DFT results

Q: What does r2SCAN+rVV10 give for a shorted capacitor of tetragonal (P4mm) KNbO3 (001) between SrO-ended SrIrO3(001) electrodes (17 cation planes thick, ending in NbO2, cubic perovskite SrIrO3 strained to fit the film, abrupt single-domain model) (remark: not checked against measurements; sensitive to the k-mesh; carriers spilled into the film in r2SCAN+rVV10, so barriers and fields reflect a pinned band edge, not the interface)?
A: The out-of-plane electric field Ez inside the film (negative if antiparallel to P) is -1.8 MV/cm.

Task: estimate the PBEsol on r2SCAN+rVV10 geometries result for a shorted capacitor of polar (Pca21) HfO2 (001) between Ir(111) electrodes (8 cation planes thick, fcc Ir strained to fit the film, abrupt single-domain model, polarization counted from cubic fluorite) (remark: not checked against measurements; the electrode is strained by up to 6.4%).
Answer: out-of-plane electric field Ez inside the film (negative if antiparallel to P) 0.2 MV/cm

Q: What does PBEsol on r2SCAN+rVV10 geometries give for a tetragonal P4mm KNbO3(001) ferroelectric capacitor with V(001) electrodes under short-circuit boundary conditions (thickness 17 cation planes, terminated by NbO2, body-centered cubic vanadium strained to match the ferroelectric, abrupt junctions, single-domain state) (remark: not checked against measurements; the electrode is strained by up to 5.8%; sensitive to spin; carriers spilled into the film in r2SCAN+rVV10, so barriers and fields reflect a pinned band edge, not the interface)?
A: The out-of-plane electric field Ez inside the film (negative if antiparallel to P) is -2.1 MV/cm.

Task: estimate the r2SCAN+rVV10 result for an MFM capacitor at V = 0 (film: Pca21 Hf0.5Zr0.5O2 (001), both electrodes: Mo (110)) (abrupt-interface single-domain slab with 8 cation planes, ordered cation arrangement, -2% equibiaxial strain, film lattice imposed in plane on bcc Mo, zero of polarization at cubic fluorite) (remark: not checked against measurements).
Answer: out-of-plane electric field Ez inside the film (negative if antiparallel to P) 0.5 MV/cm